DFT results

| crystal | space group | system | method | result | experiment |
|---|---|---|---|---|---|
| Cs2SeO4 | Pnma | - | hybrid DFT (HSE06) | formation energy per atom -1.44 eV atom⁻¹ | formation enthalpy -1138.7 kJ/mol (single crystal, 298.15 K, solution calorimetry) |
| ScCdYO4 | Pnma | - | DFT (r2SCAN) | calculated minimum direct energy gap 3.77 eV | - |
| AlMn3V4 | R3m | - | DFT (r2SCAN) | formation energy per atom -0.24 eV atom⁻¹ | - |
| Rh4La3CaO14 | Pmna | (101) surface plane | DFT (r2SCAN) | specific surface energy 1.03 J/m2 | - |